- CsKS (space group P4/nmm): RS-DDH calculated largest energy gap near the Fermi level 4.288 eV, calculated HOMO-LUMO gap 4.288 eV
- cubic PtZn₃ (space group Pm-3m), neutral oxygen in an interstitial position (Oᵢ), periodic cell with 32 atoms: DFT-HSE06 (remark: doubtful) electronic density of states near the Fermi level (within about 0.4 eV) 0.204 states/eV per atom
- orthorhombic MgScTiS₄ (space group Imma), fluorine at the sulfur position (F(S)) (next to 1 Mg, 1 Sc and 2 Ti), 12.5% F substitution: DFT-PBEsol electronic density of states near the Fermi level (within about 0.4 eV) 0.468 states/eV per atom, spin polarization around the Fermi energy 1.77 %, total magnetic moment per cell 1.287 μB, maximum atom-resolved spin moment 0.414 μB
- orthorhombic Ta₅NbW₆ (space group Immm), neutral missing tungsten atom (V(W)) (next to 1 Nb and 7 Ta), vs. pure elements, 24 atoms/cell: DFT-r2SCAN ΔEf 3.38 eV
- monoclinic Sr₂ZnO₃ (space group C2/c): MACE-MPA-0 (machine-learned potential) heat of formation -2.42 eV atom⁻¹
- Ca3Pt2Rh2Ge4 (space group Immm), neutral Rh-on-Ge antisite (3-fold site), 33-atom cell: DFT-r2SCAN average outward breathing displacement of the defect's nearest neighbours 0.040 Å, largest atomic shift in the host crystal 0.100 Å
- tetragonal Sr₂Al₇Si (space group P-4m2), neutral strontium self-interstitial (Srᵢ), periodic cell with 40 atoms: DFT-HSE06 electronic density of states near the Fermi level (within about 0.4 eV) 0.273 states/eV per atom
- Hf4MoPd (space group P4/mmm), (110) surface, 9.4 Å film: DFT-HSE06 (remark: doubtful: it includes the strain energy of another functional's geometry) surface energy per unit area 1.81 J m⁻²
- tetragonal LaPd₂Ga₂ (space group P4/nmm), (100) slab, 4.4 Å thin film: DFT-r2SCAN calculated band gap 0.00 eV
- MnFe5Ge3 (space group P-31m), Co substituting for Mn (8-fold site), 1 in 4: GAM (remark: doubtful: it includes the strain energy of another functional's geometry) energy of substitution -0.54 eV
- monoclinic Hf₂TaS₄Se₂ (space group C2/m): vdW-DF-cx electronic density of states near the Fermi level (within about 0.2 eV) 0.338 states/eV per atom
- Sr2Au4SnGe3 (space group P-4m2): DFT-r2SCAN calculated band gap 0.00 eV